DFT results

Crystal; Case; Functional; Remark; Result
a-SiO2 (4.1 OH/nm²); "etch step (*O)2SiF2 + NH3(g) → (*O)SiF2(NH2) + *OH (NH3 breaking the Si-O back bond; once the site has reacted with 1 HF), at the Si that starts bonded to F at 1.57, F at 1.58, O at 1.59 and O at 1.61 Å, whose 1.59 Å bond breaks, 1.45 nm² cell"; rev-vdW-DF2//r²SCAN+rVV10; "r2SCAN+rVV10 missed its lab check on barriers; a higher saddle may lie on the way; one patch of a glass that a learned potential made; one site of one small amorphous model; other bonds change too; the saddle covers only part of the step; the surface is metastable, as it has a lower form"; "activation barrier (from the adsorbed state) 1.27 eV; transition-state energy (relative to the separated reactants) 0.48 eV; reverse barrier 0.52 eV"
otherwise bare Si(001)-(2×1); "reaction AsH* → As* + H* (decomposition of an adsorbed fragment; the group's H moves to a surface Si atom that is three or more bonds from its site) bridging neighbouring atoms of two dimers in one row (Si and Si), 2.36 nm² cell"; r²SCAN+rVV10; "this method missed its lab check on barriers; the path was followed in a higher electronic state; the reference surface relaxed to a lower form"; "activation barrier 1.49 eV; reverse barrier 2.30 eV"